DFT results

Pb3S2Se (100) surface (C2/m), 12.9 Å thick layer by PET-MAD-S 1.6 (machine-learned potential) → E_surf 0.30 J/m2